| Crystal | Symmetry | System | Theory | Result |
|---|---|---|---|---|
| cinnabar-type cadmium(II) telluride | P3₁21 | Ni_Cd, 1 in 12 | PBEsol+DMFT | maximum long-time d-shell magnetic moment in the paramagnetic phase 0.937 μ_B; max. instantaneous d moment 1.069 μ_B |
| orthorhombic Ca₃Pt₃Ni₂PdGe₆ | F222 | - | MACE-MPA-0 (machine-learned potential) | speed of sound (shear waves, polycrystal) 1.773 km/s; Debye temperature from elastic constants 225.4 K |